PBEsol predicts that In$_4$Sc$_4$Se$_5$Te$_3$ (space group Cm) (remark: doubtful: the cell and its end members may not have kept one structure) has an alloy formation enthalpy from the R3m parent compounds ScInTe$_2$ and ScInSe$_2$ of 2.976 meV atom⁻¹.